| crystal | space group | case | method | remark | result |
|---|---|---|---|---|---|
| ruthenium monoaluminide | Pm-3m | freestanding 1.04-nm-thick (100)-oriented thin film, 7 atomic layers, both faces Al-terminated | PBEsol on rescaled r2SCAN geometries | this method missed its lab check on elements' work functions | work function 3.25 eV |
| C2H4 adlayer on the Ir(211) surface | - | 1.09 nm² cell | rev-vdW-DF2 | a forced packing, past saturation | φ (coverage 7.3 nm⁻²) 4.30 eV; mean net charge per adsorbate from Bader analysis, coverage 7.3 per nm² -0.20 e; φ (coverage 8.2 nm⁻²) 4.08 eV; mean net charge per adsorbate from Bader analysis, coverage 8.2 per nm² -0.20 e |